PET-MAD-S 1.6 (machine-learned potential) gives ordered CdGa1.5Al1.5 in P-4m2, No. 115 a bulk modulus of 67 GPa. PET-OMat-S (machine-learned potential) gives Zr5HfN6 in Pmmm, No. 47 a bulk modulus of 239 GPa.